We ran r2SCAN+rVV10 on ZnTe(110) covered by bcc W(110) and found that its shortest nearest-neighbour distance across the interface is 2.59 Å and its interface dipole Δ is 1.28 eV. When BeS(100) covered by HfSiS(001) is calculated with r2SCAN+rVV10, the shortest nearest-neighbour distance across the interface is 2.27 Å and the interface dipole Δ is -0.410 eV. When cubic C(100) covered by Ta2C(01-11) is calculated with r2SCAN+rVV10, the shortest nearest-neighbour distance across the interface is 1.52 Å. When Fm-3m HfC(100) on F-43m ZnS(110), fit 2 is calculated with r2SCAN+rVV10, the shortest nearest-neighbour distance across the interface is 1.84 Å and the interface dipole Δ is -0.658 eV. We ran r2SCAN+rVV10 on ZnAl2O4(100) covered by CaS(100) and found that its shortest nearest-neighbour distance across the interface is 2.16 Å and its interface dipole Δ is -1.78 eV. We ran r2SCAN+rVV10 on P63/mmc Ru(0001) on P-6m2 ZrTe(10-11) and found that its shortest nearest-neighbour distance across the interface is 2.52 Å and its contact potential is 1.85 eV. We ran r2SCAN+rVV10 on ZnRh2O4(100) covered by Al(100) and found that its shortest nearest-neighbour distance across the interface is 1.79 Å and its interface dipole Δ is -0.490 eV. We ran r2SCAN+rVV10 on cubic C(111) covered by Mo3B2(100), coincidence cell 3 and found that its shortest nearest-neighbour distance across the interface is 1.62 Å. When R-3m Bi(0001) on P2/c LuTaO4(010) is calculated with r2SCAN+rVV10, the shortest nearest-neighbour distance across the interface is 3.20 Å and the interface dipole Δ is -0.181 eV. When MgO(100) covered by YPd3(100) is calculated with r2SCAN+rVV10, the shortest nearest-neighbour distance across the interface is 2.36 Å and the interface dipole Δ is 1.63 eV. When Fm-3m Al(111) on P42/mnm MgTa2O6(101), fit 2 is calculated with r2SCAN+rVV10, the shortest nearest-neighbour distance across the interface is 1.83 Å and the interface dipole Δ is 0.307 eV. We ran r2SCAN+rVV10 on Cu2ZnSiTe4(001) covered by Nb(110) and found that its shortest nearest-neighbour distance across the interface is 2.61 Å and its interface dipole Δ is 0.260 eV.